First-principles data

When Cu3Rb3As2 (R-3m) is calculated with r²SCAN+rVV10, the formation enthalpy is -0.35 eV/atom.